[r2SCAN] orthorhombic LuPd2Ge (space group Pnma): elongation of the equilibrium shape = 1.02, flatness of the equilibrium shape = 1.07, share of the equilibrium shape on its main form of face = 20 %, mean surface energy of the equilibrium shape = 1.405 J/m², formation energy of a 5 nm particle = -0.715 eV per atom, sphericity of the equilibrium shape = 0.96
[r2SCAN+rVV10] orthorhombic Ba2PtSn6 (space group Amm2): shear modulus = 25 GPa, Young's modulus = 64 GPa